Computed values

r2SCAN gives a freestanding sheet of MgGeTi₂O₆ (remark: doubtful: it includes the strain energy of another functional's geometry) an energy of mixing from GeTiO3 and MgTiO3 as such sheets of -36.38 meV/atom.